Simulation summary

[PBEsol] Pb₂SnTiO₆ [No. 107]: effective mass of electrons = 0.32 m_0
[AM05] Sc₂InN₃ [No. 71], uniaxial strain ε = -3.6% along [100]: effective mass of electrons = 0.39 m_0
[r2SCAN+rVV10] lead tellurite [No. 11]: effective mass of electrons = 1.77 m_0
[LDA (VWN)] lanthanum copper oxyselenide [No. 129], (110) in-plane biaxial strain of -0.5%: effective mass of electrons = 0.56 m_0
[PBEsol] BST50 [No. 99], (001) in-plane biaxial strain of -1.5% (remark: doubtful): effective mass of electrons = 0.57 m_0
[WC] HgZn₃S₄ [No. 156], shear strain of +3.38% between the [11̄00] and [112̄0] directions: effective mass of electrons = 0.13 m_0
[r²SCAN] aluminum selenide [No. 146], (0001) in-plane biaxial strain of +0.75%: effective mass of electrons = 0.20 m_0
[TPSS] Cd₂Sn₂GeO₈ [No. 12]: effective mass of electrons = 0.20 m_0
[PBE+D3(BJ)] trigonal selenium, shear strain of +6.75% between the [11̄00] and [0001] directions: effective mass of electrons = 0.10 m_0
[GFN1-xTB (tight binding)] rutile (titanium dioxide), (001) in-plane biaxial strain of -1.5%: effective mass of electrons = 1.10 m_0 [lab value: unstrained TiO2 (anatase, I41/amd): electron mass 1 m_e (single crystal)]
[PBEsol] In₃Ga₄AlP₈ [No. 6]: effective mass of electrons = 0.09 m_0
[LDA] WMoS₂Se₂ [No. 6] (remark: doubtful): effective mass of electrons = 0.53 m_0